Computed values

Within DFT (r2SCAN), P on Si's site next to a vacancy of O in HfSiO4 (I41/amd) (charge -1) (remark: such values missed their lab check, which had only other elements; the frozen core may make Hf's shifts 10 to 20% too large) is found to have an initial-state Hf 4f binding-energy shift from the perfect crystal (one atom 2.8 Å from the defect's centre) of -0.72 eV, an initial-state Hf 4f binding-energy shift from the perfect crystal (one atom 2.9 Å from the defect's centre) of -0.06 eV, an initial-state Hf 4f binding-energy shift from the perfect crystal (one atom 3.4 Å from the defect's centre) of -0.31 eV, an initial-state Hf 4f binding-energy shift from the perfect crystal (one atom 4.1 Å from the defect's centre) of -0.86 eV and an initial-state Hf 4f binding-energy shift from the perfect crystal (one atom 5.4 Å from the defect's centre) of -0.53 eV. $\mathrm{Ag_{Hf}}$ in m-HfO$_{2}$ (q = +1) was studied in DFT (r2SCAN) (remark: such values missed their lab check, which had only other elements), where its initial-state Hf 4f binding-energy shift from the perfect crystal (one atom 3.2 Å from the defect's centre) equals 0.25 eV, its initial-state Hf 4f binding-energy shift from the perfect crystal (one atom 3.4 Å from the defect's centre, the 3rd highest in value of 3 sorts there) equals 0.16 eV, its initial-state Hf 4f binding-energy shift from the perfect crystal (one atom 3.4 Å from the defect's centre, the 2nd highest in value of 3 sorts there) equals 0.23 eV, its initial-state Hf 4f binding-energy shift from the perfect crystal (one atom 3.4 Å from the defect's centre, the highest in value of 3 sorts there) equals 0.30 eV, its initial-state Hf 4f binding-energy shift from the perfect crystal (one atom 3.6 Å from the defect's centre, the lower in value of 2 sorts there) equals -0.02 eV and its initial-state Hf 4f binding-energy shift from the perfect crystal (one atom 3.6 Å from the defect's centre, the higher in value of 2 sorts there) equals 0.08 eV.